{"compound": "CrN₅Y₃", "space_group": "P4/nmm", "system": "treated as non-magnetic", "method": "r²SCAN", "density [g/cm³]": 4.97, "cohesive energy [eV/atom]": 5.80}
{"compound": "HfNbCu2", "space_group": "Pccm", "system": "no spin", "method": "r²SCAN", "density [g/cm³]": 10.55, "cohesive energy [eV/atom]": 5.24, "states at Fermi level [per eV per atom]": 0.684}
{"compound": "Mn₃N₅Ti₅", "space_group": "P4/mmm", "method": "r²SCAN", "density [g/cm³]": 5.78, "energy above competing phases [meV/atom]": 40, "cohesive energy [eV/atom]": 5.84, "states at Fermi level [per eV per atom]": 0.45}
{"compound": "CMgN₂", "space_group": "R-3m", "system": "treated as non-magnetic", "method": "r²SCAN+rVV10", "density [g/cm³]": 2.50, "cohesive energy [eV/atom]": 5.57}
{"compound": "CdI₄Sr", "space_group": "Cmcm", "method": "r²SCAN", "density [g/cm³]": 4.28, "energy above competing phases [meV/atom]": 35, "cohesive energy [eV/atom]": 2.62}
{"compound": "NSc₄", "space_group": "R-3m", "method": "r²SCAN", "density [g/cm³]": 3.34, "energy above competing phases [meV/atom]": 15, "cohesive energy [eV/atom]": 5.05, "states at Fermi level [per eV per atom]": 0.55}
{"compound": "Cr₈F₄₈HgSc₈", "space_group": "F-43m", "method": "r²SCAN+U", "density [g/cm³]": 3.24, "energy above competing phases [meV/atom]": 33}
{"compound": "Ni2SeS", "space_group": "Pbcm", "method": "r²SCAN+rVV10", "density [g/cm³]": 6.37, "energy above competing phases [meV/atom]": 10, "cohesive energy [eV/atom]": 4.32}
{"compound": "NiPd", "space_group": "R-3m", "method": "r²SCAN", "density [g/cm³]": 10.44, "energy above competing phases [meV/atom]": 49, "cohesive energy [eV/atom]": 4.34, "states at Fermi level [per eV per atom]": 0.49}
{"compound": "ORuTi₂", "space_group": "P4/nmm", "method": "r²SCAN", "density [g/cm³]": 6.80, "energy above competing phases [meV/atom]": 104, "cohesive energy [eV/atom]": 6.34, "states at Fermi level [per eV per atom]": 0.35}
{"compound": "VTe3", "space_group": "Cmcm", "method": "r²SCAN+rVV10", "density [g/cm³]": 7.14, "energy above competing phases [meV/atom]": 162, "cohesive energy [eV/atom]": 3.36, "states at Fermi level [per eV per atom]": 0.38}
{"compound": "CO₃Ti", "space_group": "Cmmm", "method": "r²SCAN+U+rVV10", "density [g/cm³]": 3.24, "energy above competing phases [meV/atom]": 272, "states at Fermi level [per eV per atom]": 0.16}
{"compound": "BiGa₂O₅", "space_group": "Pnma", "method": "r²SCAN+rVV10", "density [g/cm³]": 7.73, "energy above competing phases [meV/atom]": 49, "cohesive energy [eV/atom]": 4.59}
{"compound": "Lu(BH4)3", "space_group": "Fm-3c", "method": "r²SCAN", "density [g/cm³]": 2.34, "energy above competing phases [meV/atom]": -84, "cohesive energy [eV/atom]": 3.50}
{"compound": "Bi₂PoSeTe", "space_group": "P2/m", "method": "r²SCAN+D4", "density [g/cm³]": 8.17, "energy above competing phases [meV/atom]": -5}
{"compound": "GeO₃Ru", "space_group": "Cmc2₁", "method": "r²SCAN", "density [g/cm³]": 7.29, "energy above competing phases [meV/atom]": 74, "cohesive energy [eV/atom]": 5.11}
{"compound": "MoN₂Zn", "space_group": "P6₃/mmc", "method": "r²SCAN", "density [g/cm³]": 7.96, "cohesive energy [eV/atom]": 4.58}
{"compound": "Ga₂Ge₃N₄", "space_group": "P1", "method": "r²SCAN", "density [g/cm³]": 5.11, "energy above competing phases [meV/atom]": 172, "cohesive energy [eV/atom]": 4.23}
{"compound": "CaAl2HfO6", "space_group": "I41/a", "method": "r²SCAN", "density [g/cm³]": 5.52, "energy above competing phases [meV/atom]": 49, "cohesive energy [eV/atom]": 6.71}
{"compound": "Se₄Sn₃Sr", "space_group": "Pm-3m", "method": "r²SCAN+rVV10", "density [g/cm³]": 5.68, "energy above competing phases [meV/atom]": 38, "cohesive energy [eV/atom]": 3.81, "states at Fermi level [per eV per atom]": 0.01}
{"compound": "B₂NiTi₂", "space_group": "Cmmm", "method": "r²SCAN", "density [g/cm³]": 5.59, "energy above competing phases [meV/atom]": 25, "cohesive energy [eV/atom]": 6.09, "states at Fermi level [per eV per atom]": 0.55}
{"compound": "InVO3", "space_group": "Ibca", "method": "r²SCAN+U", "density [g/cm³]": 6.04, "energy above competing phases [meV/atom]": 41}
{"compound": "Pb₄Pd₄VZr₃", "space_group": "P-43m", "method": "r²SCAN", "density [g/cm³]": 9.98, "energy above competing phases [meV/atom]": 95, "cohesive energy [eV/atom]": 4.56, "states at Fermi level [per eV per atom]": 0.14}
{"compound": "orthorhombic perovskite BaO₃Pb", "measured": "BaO3Pb (perovskite, Pm-3m): density 8.3 g/cm³", "method": "r²SCAN", "density [g/cm³]": 8.26, "energy above competing phases [meV/atom]": -30, "cohesive energy [eV/atom]": 4.59}
{"compound": "Ba₂Sb₂Te₃", "space_group": "R-3m", "method": "r²SCAN+rVV10", "density [g/cm³]": 4.95, "energy above competing phases [meV/atom]": 127, "cohesive energy [eV/atom]": 3.60, "states at Fermi level [per eV per atom]": 0.01}
{"compound": "F₄Ga₂Te", "space_group": "Cmcm", "method": "r²SCAN+rVV10", "density [g/cm³]": 4.35, "energy above competing phases [meV/atom]": 143, "cohesive energy [eV/atom]": 3.92}
{"compound": "O₂Ti", "space_group": "Pnma", "measured": "O2Ti (phase not stated): density 4.25 g/cm³ (theoretical density), cohesive energy 6.45 eV per atom (heats of formation)", "method": "r²SCAN", "density [g/cm³]": 2.70, "energy above competing phases [meV/atom]": 67, "cohesive energy [eV/atom]": 6.71}
{"compound": "F₈TaY", "space_group": "I2₁2₁2₁", "method": "r²SCAN+rVV10", "density [g/cm³]": 5.60, "energy above competing phases [meV/atom]": 23, "cohesive energy [eV/atom]": 5.86}
{"compound": "FeO₁₀ScZn₇", "space_group": "Pm", "method": "r²SCAN+U", "density [g/cm³]": 5.36, "energy above competing phases [meV/atom]": 8}
{"compound": "FeNi₃", "space_group": "P6₃/mmc", "method": "r²SCAN", "density [g/cm³]": 8.88, "energy above competing phases [meV/atom]": 9, "cohesive energy [eV/atom]": 4.78, "states at Fermi level [per eV per atom]": 0.54}
{"compound": "N₆NbSi₂Ta", "space_group": "Pmc2₁", "method": "r²SCAN", "density [g/cm³]": 5.89, "energy above competing phases [meV/atom]": 84, "cohesive energy [eV/atom]": 6.39}
{"compound": "Mn₃NNi antiperovskite", "method": "r²SCAN", "density [g/cm³]": 6.75, "energy above competing phases [meV/atom]": 53, "cohesive energy [eV/atom]": 4.19, "states at Fermi level [per eV per atom]": 0.56}